Computed values

trigonal Co$_{2}$HfP$_{2}$ (P-3m1, no. 164), (11-20)-oriented surface, film thickness 12.7 Å by r2SCAN → mean NN distance 2.239 Å, separation of the film's two opposite outermost atomic planes 11.13 Å, smallest interatomic separation 2.095 Å
tetragonal Ga$_{2}$CuAsTe$_{2}$ (I-4m2, no. 119), (100)-oriented surface, film thickness 6.2 Å by r2SCAN → mean NN distance 2.512 Å, separation of the film's two opposite outermost atomic planes 4.814 Å, smallest interatomic separation 2.431 Å
tetragonal AlAuTi (I4mm, no. 107), (110)-oriented surface, film thickness 10.4 Å by r2SCAN → mean NN distance 2.712 Å, separation of the film's two opposite outermost atomic planes 8.378 Å, smallest interatomic separation 2.649 Å
rhombohedral Ga$_{4}$BP$_{5}$ (R3m, no. 160), (11-20)-oriented surface, film thickness 7.4 Å by HSE06 → mean NN distance 2.213 Å, separation of the film's two opposite outermost atomic planes 6.311 Å, smallest interatomic separation 1.915 Å
tetragonal Zr$_{4}$N$_{3}$ (I4/mmm, no. 139), (100)-oriented surface, film thickness 4.5 Å by r2SCAN → mean NN distance 2.248 Å, separation of the film's two opposite outermost atomic planes 2.505 Å, smallest interatomic separation 2.194 Å
rhombohedral SnCu$_{2}$Br$_{6}$ (R-3, no. 148), two-dimensional crystal, 1-layer slab by HSE06+D3 → mean NN distance 2.411 Å, thickness between the outermost atoms 3.106 Å, a-axis length 6.779 Å
hexagonal MnBa$_{3}$N$_{3}$ (P6$_{3}$/m, no. 176), (0001)-oriented surface, film thickness 5.4 Å by r2SCAN → mean NN distance 2.114 Å, separation of the film's two opposite outermost atomic planes 2.948 Å, smallest interatomic separation 1.673 Å
orthorhombic Bi$_{2}$O$_{2}$S (Pnnm, no. 58), (001)-oriented surface, film thickness 9.5 Å by HSE06 → mean NN distance 2.261 Å, separation of the film's two opposite outermost atomic planes 7.802 Å, smallest interatomic separation 2.089 Å
Rb2NaRuF6 (Fm-3m), (110) surface, 6.0 Å film by r2SCAN → mean NN distance 2.171 Å, separation of the film's two opposite outermost atomic planes 5.388 Å, smallest interatomic separation 1.936 Å
orthorhombic RuB$_{2}$ (Pmmn, no. 59), (110)-oriented surface, film thickness 4.9 Å by r2SCAN → mean NN distance 1.849 Å, separation of the film's two opposite outermost atomic planes 3.057 Å, smallest interatomic separation 1.718 Å
Ti4InGeC2 (P-6m2), (11-20) surface, 4.6 Å film by r2SCAN → mean NN distance 2.215 Å, separation of the film's two opposite outermost atomic planes 3.231 Å, smallest interatomic separation 1.990 Å
monoclinic SnAg$_{5}$Se$_{6}$ (C2/m, no. 12), (010)-oriented surface, film thickness 5.8 Å by r2SCAN → mean NN distance 2.625 Å, separation of the film's two opposite outermost atomic planes 3.618 Å, smallest interatomic separation 2.590 Å
Nb2Mn3Al (P63/mmc), (10-10) surface, 12.5 Å film by PBEsol → mean NN distance 2.450 Å, separation of the film's two opposite outermost atomic planes 11.46 Å, smallest interatomic separation 1.983 Å
rhombohedral CaLi$_{4}$Sb$_{2}$ (R-3m, no. 166), (11-20)-oriented surface, film thickness 9.3 Å by HSE06 → mean NN distance 2.784 Å, separation of the film's two opposite outermost atomic planes 7.367 Å, smallest interatomic separation 2.671 Å
rhombohedral NbHf$_{3}$N$_{4}$ (R-3m, no. 166), (11-20)-oriented surface, film thickness 7.9 Å by r2SCAN → mean NN distance 2.136 Å, separation of the film's two opposite outermost atomic planes 6.545 Å, smallest interatomic separation 2.061 Å
rhombohedral Ni$_{3}$Co$_{3}$Fe (R3m, no. 160), (11-20)-oriented surface, film thickness 6.1 Å by PBEsol → mean NN distance 2.357 Å, separation of the film's two opposite outermost atomic planes 4.943 Å, smallest interatomic separation 2.312 Å